Computed values

Formula  Symmetry  Case  Functional  Remark  Effective mass of electrons [m_0]
Cs2AsF5  I4mm  -  PBEsol  -  1.88
Hf4Se5S3  Pm  -  GLLB-SC  -  0.47
SnGe2SiTe4S4  P2  -  PBEsol  -  0.33
cubic perovskite cesium cadmium bromide  -  -  PBEsol  -  0.15
Tl2O (thallium(I) oxide)  R-3m  sheet, thickness 1 layer  rev-vdW-DF2  -  0.14
K4ThO4  C2/m  -  r2SCAN  -  0.74
Sr4SbTe2Cl  I4/mmm  -  PBEsol+D3(BJ)  doubtful  0.34
Na2Nb2Se3S  P3m1  -  mTASK  -  0.48